Q: What does harmonic transition-state theory on optB88-vdW//rev-vdW-DF2 give for CH3CH2I* → C2H5* + I* on Ru(0001) already carrying 9.8 × 10¹⁴ O adatoms/cm² (1.02 nm² cell) (remark: the same calculation in rev-vdW-DF2 missed its lab check on clean surfaces' barriers; a structure isn't fully relaxed)?
A: The log10 of the forward rate constant in s⁻¹ (200 °C) is 6.7, the log10 of the forward rate constant in s⁻¹ (300 °C) is 7.9 and the log10 of the forward rate constant in s⁻¹ (400 °C) is 8.8.

Task: estimate the harmonic transition-state theory on r2SCAN+rVV10//rev-vdW-DF2 result for the reaction Rh(MeCp)(chd)* → Rh(MeCp)* + chd* on Rh(211) precovered with 11.2 H per nm² (1.78 nm² cell, chd: 1,3-cyclohexadiene) (remark: the same calculation in rev-vdW-DF2 missed its lab check on clean surfaces' barriers; an adsorbate's ring lies on the surface, and has nearly left its metal; DFT didn't follow the whole path; an earlier saddle may be higher; the slab's lower magnetic state isn't used; may be too fast, as any rise to the separated fragments isn't counted).
Answer: log10 of the forward rate constant in s⁻¹ (200 °C) 3.4, log10 of the forward rate constant in s⁻¹ (300 °C) 4.9 and log10 of the forward rate constant in s⁻¹ (400 °C) 6.1